Simulation summary

Crystal, Space group, Functional, Result
orthorhombic CoCuNi₅Pt, "I2₁2₁2₁, no. 24", DFT (PBE), Cu–neighbour distance averaged over the 12 closest atoms 2.553 Å
Ag2CuNiAu4Sn4, C2/m, DFT (PBE), Cu–neighbour distance averaged over the 12 closest atoms 2.882 Å; Ni–neighbour distance averaged over the 12 closest atoms 2.876 Å
monoclinic AgCu₂Rh, "P2/m, no. 10", DFT (PBEsol), Cu–neighbour distance averaged over the 12 closest atoms 2.664 Å; Ag–neighbour distance averaged over the 12 closest atoms 2.664 Å
Fe2Cu4PtNi, Amm2, DFT (r2SCAN), Cu–neighbour distance averaged over the 12 closest atoms 2.587 Å